First-principles data

With PET-OMat-S (machine-learned potential), we obtain for CaPt2ZnSn (P4/nmm) an average volume per atom of 20.8 Å^3/atom.